Calculated properties

RPBE predicts that AgCNaO₃ [P6₃/mmc] (remark: doubtful: it includes the strain energy of another functional's geometry) has a mixing energy relative to Na₂CO₃ and Ag₂CO₃ in the P63/mmc structure of -17.60 meV atom⁻¹.